DFT results

Formula & Case & Method & Remark & Result \\
\hline
loss of Cl⁻ from SiCl(OH)3 on gas-phase electron attachment to leave neutral Si(OH)3 & - & r²SCAN-D4//ωB97X-D3(BJ) & not checked against measurements & Eth (thermochemical, 0 K) 1.38 eV \\
methylated a-SiO2 representing SiOCH, with surface densities of 2.8 nm⁻² for Si-CH3 and 1.4 nm⁻² for OH & reaction O-H* + RuCpEt(CO)2 → O-Ru(C5H5)(CO)2* + C2H6 (RuCpEt(CO)2 = dicarbonyl(cyclopentadienyl)(ethyl)ruthenium) at a full inhibitor layer of acetic acid (bound by AcOH + OH* → C2H3O2* + H2O; 0.7 per nm²), lateral cell area 1.45 nm², under 10 Pa of gas & transition-state theory on ωB97M-V//r²SCAN+rVV10 & not checked against measurements; one patch of a glass that a learned potential made; the slab may have a lower form; with estimated vibrations & log10 k_fwd (k_fwd in s⁻¹, adsorbed reactant) at 250 °C -8.2 \\
anatase titania & point defect Fe_Ti, charge +2, spin 2, about Cs symmetry, nucleus: Fe with 6 O at 1.78 to 1.90 Å, part of the defect and with the most spin & HSE06 & transition-metal guests' couplings missed their lab check; a lower, rearranged state exists; the orbital term is left out, and may be large & principal value of A(⁵⁷Fe) closest to zero -10.9 MHz; principal component of the ⁵⁷Fe hyperfine tensor (second largest in magnitude) -12.3 MHz; largest-magnitude principal value of the ⁵⁷Fe hyperfine tensor -12.7 MHz; ⁵⁷Fe Fermi contact hyperfine term due to core spin polarization -23.0 MHz \\
ZB gallium(III) arsenide & nearest-neighbor Y_Ga–Va_Ga pair, lowest-energy structure on the migration pathway & PBEsol & the same calculation in r2SCAN missed its lab check & trace of the relaxation volume tensor for q = -3, EF at the VBM -5.6 Å3; trace of the relaxation volume tensor for q = -3, EF at the CBM -57.0 Å3 \\
W(110)/amorphous Al2O3/W(110) with an excess of 6.2 O atoms nm⁻² & W atom (bonded to 1 O at 2.14 Å and 8 W at 2.63 to 3.12 Å; in the electrode's outer plane) in a stack & r2SCAN & one small model of the interface; the stack has a lower, rebuilt form & Bader charge on W in the ground state 0.26 e \\
gaseous RuCl2 & - & PBE0-D3(BJ) & spin-orbit coupling is treated only roughly & Ru-Cl bond length (central atom to ligand) 2.234 Å; IAO partial charge of the central Ru atom 0.93 e; Q_Bader of the central Ru 1.05 e \\
cleavage of the Ge–O bond of GeH3-OH by HF in the presence of H3O⁺ in water & 3 additional explicit water molecules, 1 M preassociated etchant, associative pathway & ωB97M-V/SMD//B3LYP-D4 & this method missed its lab check & electronic energy ΔE of the prereaction complex referenced to the free reactants -45.2 kJ/mol; ΔE_elec of TS1 (Ge–F formation, H transfer) vs. separated reactants -37.8 kJ/mol; electronic energy of the adduct intermediate relative to the separated reactants -53.3 kJ/mol; ΔE(TS2, Ge–O cleavage) relative to separated reactants -48.4 kJ/mol; ΔE_elec of the product complex vs. separated reactants -57.0 kJ/mol \\
cell of 16 MgO formula units in the NaCl structure with 2 Be substituting for Mg & -2% biaxially strained (111) film modeled by one SQS, P1 space group, pseudocubic axes ordered a ≤ b ≤ c & LDA & not checked against measurements; includes local shifts around the defects & polar displacement parallel to a averaged over magnesium sites 0.006 Å; average polar displacement of Mg along b 0.022 Å; mean polar displacement Δ_Mg along c 0.022 Å; ionic polarisation using formal charges 16.5 μC/cm² \\